DFT results

formula; space group; theory; result
WO2Cl2; Pmc21; r²SCAN+rVV10; mean atomic volume 24 Å³ per atom
Cu(O2)F; C2221; r²SCAN+rVV10; "reflectivity for light of wavelength 450 nm 59 %; reflectivity for light of wavelength 550 nm 55 %; reflectivity for light of wavelength 633 nm 52 %; reflectivity for light of wavelength 650 nm 51 %"